PET-MAD-S 1.6 (machine-learned potential) predicts that CuZr$_3$N (space group Cmcm) has a lowest zone-center optical phonon frequency (negative if imaginary) of 88.84 cm⁻¹.